First-principles data

Pt3Cd2Cu (P-3m1) by DFT (r2SCAN) (remark: without LO-TO splitting) -> highest optical phonon frequency at Γ 236 cm⁻¹
A15 Nb3Rh by DFT (r2SCAN) -> electronic DOS in a window of about ±0.4 eV centered on the Fermi energy 0.821 states/eV per atom, Voigt–Reuss–Hill shear modulus 94.44 GPa, E_VRH 247.1 GPa, elastic tensor component C11 405.3 GPa, elastic tensor component C12 119.5 GPa, elastic tensor component C44 71.15 GPa
WRuIrCo (Pmmm) by DFT (r2SCAN) -> mean atomic volume 13 A^3/atom
InGa2P2Sb (Imm2), uniaxially strained by -2.25% along [010] by DFT (r2SCAN) (remark: without LO-TO splitting) -> highest optical phonon frequency at Γ 343 cm⁻¹
Al6As5Sb (P3m1) by DFT-PBEsol -> elastic tensor component C13 36.10 GPa, elastic tensor component C33 134.2 GPa, elastic tensor component C44 32.38 GPa, Poisson's ratio (Voigt–Reuss–Hill average) 0.270, empirically predicted hardness HV 5.592 GPa, longitudinal sound speed in the polycrystalline material 5.555 km s⁻¹
Mn2Co3In (Cmmm) by PET-OMat-S (machine-learned potential) -> Voigt–Reuss–Hill shear modulus 79.95 GPa, E_VRH 204.6 GPa, Poisson's ratio (Voigt–Reuss–Hill average) 0.279, longitudinal sound speed in the polycrystalline material 5.463 km s⁻¹, polycrystalline transverse sound velocity 3.023 km s⁻¹, ΘD (elastic) 429.8 K
B11 TiAu (P4/nmm) by DFT (LDA) -> electronic DOS in a window of about ±0.2 eV centered on the Fermi energy 0.513 states/eV per atom, average vF 4.308 10⁵ m/s
Pd3B (P6322) by LDA (VWN) -> calculated E_gap 0.0 eV [measured: Pd3B (Pnma): band gap 0 eV (metallic, no gap)]
Mo2SSe2Te (Pm), ε_biax = +2% in the (001) plane by rVV10 -> lowest zone-centre optic mode frequency (negative when imaginary) 95.43 cm⁻¹
Sr4SnTe5 (I4/mmm), -1.5% uniaxial strain along [001] by hybrid DFT (HSE06) -> calculated E_gap 1.2 eV
YAu2Al (Fm-3m) by DFT-PBEsol -> electronic DOS in a window of about ±0.2 eV centered on the Fermi energy 0.422 states/eV per atom, elastic tensor component C11 137.3 GPa, elastic tensor component C12 102.8 GPa, elastic tensor component C44 -7.33 GPa
ZrTiTe4Br4 (C2) by DFT (LDA) -> E_f -1.0 eV atom⁻¹